amorphous In-Ga-Zn-O (In:Ga:Zn = 3:1:2), In atom (with a share of the trapped electrons; neighbours O at 2.20, 2.26, 2.28, 2.40 and 2.59 Å; nearest metal In at 2.90 Å; 2.02 Å from the defect) at an O vacancy (charge 0; the missing O was bonded to 4 In; nearest metals In at 2.0 Å, In at 2.1 Å, In at 2.2 Å, In at 2.6 Å and Ga at 3.5 Å); r²SCAN (remark: not checked against measurements; a learned potential made the glass; includes a lasting rearrangement of the glass; with the core hole its sign may differ); initial-state In 1s core-level binding energy shift relative to the In average in the defect-free film 0.58 eV; initial-state ΔBE(In 1s) vs. the same atom without the defect 0.53 eV
amorphous In-Ga-Zn oxide (In:Ga:Zn = 4:2:3), In atom (bonded to 5 O; 3.54 Å from the defect) at an O vacancy (charge 0; the missing O was bonded to 1 In, 1 Ga and 1 Zn; nearest metals Ga at 1.7 Å, Zn at 1.9 Å, In at 2.4 Å, Zn at 3.0 Å and Zn at 3.5 Å); r²SCAN (remark: not checked against measurements; a learned potential made the glass; with the core hole its sign may differ); initial-state In 1s core-level binding energy shift relative to the In average in the defect-free film -0.15 eV; initial-state ΔBE(In 1s) vs. the same atom without the defect -0.04 eV
amorphous In-Ga oxide (In:Ga = 3:1), In atom (bonded to 5 O; to 6 O without the defect; 3.77 Å from the defect) at an O vacancy holding one H (charge +1; as H on metal; the missing O was bonded to 4 In; nearest metals In at 1.9 Å, In at 2.3 Å, In at 2.6 Å, In at 2.8 Å and In at 3.3 Å); r²SCAN (remark: not checked against measurements; a learned potential made the glass; without the cell's charged background, about 0.2 eV higher per unit of positive charge; with the core hole its sign may differ); initial-state In 1s core-level binding energy shift relative to the In average in the defect-free film -0.10 eV; initial-state ΔBE(In 1s) vs. the same atom without the defect -0.02 eV
amorphous In-Ga-Zn-O (In:Ga:Zn = 5:1:6), In atom (with a share of the trapped electrons; neighbours O at 2.06, 2.13, 2.25 and 2.27 Å; nearest metal Zn at 3.18 Å; 1.96 Å from the defect) at an O vacancy with one H 3.2 Å away (charge -1; as H on metal; the missing O was bonded to 1 In, 1 Ga and 1 Zn; the metals nearest to the vacant site are In at 1.7 Å, In at 2.0 Å, In at 2.3 Å, Zn at 2.3 Å and Zn at 3.7 Å); r²SCAN (remark: not checked against measurements; a learned potential made the glass; the structure isn't a minimum in HSE06; metals trap two of the electrons, and in HSE06 such forms are almost never as stable as charge +1; without the cell's charged background, about 0.2 eV higher per unit of positive charge; with the core hole its sign may differ); initial-state In 1s core-level binding energy shift relative to the In average in the defect-free film 0.19 eV; initial-state ΔBE(In 1s) vs. the same atom without the defect 0.17 eV
amorphous In-Ga-Zn-O (In:Ga:Zn = 2:1:1), In atom (bonded to 6 O; 3.87 Å from the defect) at two interstitial H from a split H2 (charge 0; as one H on metal and a hydroxyl; the metals nearest to either H are In at 1.7 Å, Zn at 2.5 Å, Ga at 2.6 Å, In at 2.6 Å and Ga at 3.0 Å); r²SCAN (remark: not checked against measurements; a learned potential made the glass; the structure isn't a minimum in HSE06; with the core hole its sign may differ); initial-state In 1s core-level binding energy shift relative to the In average in the defect-free film -0.63 eV; initial-state ΔBE(In 1s) vs. the same atom without the defect 0.10 eV
amorphous In-Ga-Zn oxide (In:Ga:Zn = 4:1:1), In atom (bonded to 6 O; 3.11 Å from the defect) at interstitial H (charge -1; as H on metal; nearest metals In at 1.8 Å, In at 2.1 Å, Zn at 3.0 Å, In at 3.1 Å and In at 3.4 Å); r²SCAN (remark: not checked against measurements; a learned potential made the glass; usually not the lowest form at this charge; without the cell's charged background, about 0.2 eV higher per unit of positive charge; with the core hole its sign may differ); initial-state In 1s core-level binding energy shift relative to the In average in the defect-free film 0.06 eV; initial-state ΔBE(In 1s) vs. the same atom without the defect 0.07 eV
amorphous In-Ga-Zn-O (In:Ga:Zn = 3:2:1), In atom (bonded to 6 O; 2.67 Å from the defect) at interstitial H (charge +1; as a hydroxyl; nearest metals Ga at 2.4 Å, Zn at 2.4 Å, Zn at 2.6 Å, In at 2.6 Å and In at 2.7 Å); r²SCAN (remark: not checked against measurements; a learned potential made the glass; without the cell's charged background, about 0.2 eV higher per unit of positive charge; with the core hole its sign may differ); initial-state In 1s core-level binding energy shift relative to the In average in the defect-free film -0.14 eV; initial-state ΔBE(In 1s) vs. the same atom without the defect -0.10 eV
amorphous In-Ga-Zn oxide (In:Ga:Zn = 10:1:1), In atom (bonded to 6 O; 3.95 Å from the defect) at an O vacancy holding two H (charge 0; as two H on metals; the missing O was bonded to 2 In and 1 Ga; nearest metals In at 1.8 Å, In at 2.1 Å, Ga at 2.9 Å, In at 3.2 Å and In at 3.5 Å); r²SCAN (remark: not checked against measurements; a learned potential made the glass; with the core hole its sign may differ); initial-state In 1s core-level binding energy shift relative to the In average in the defect-free film 0.29 eV; initial-state ΔBE(In 1s) vs. the same atom without the defect 0.10 eV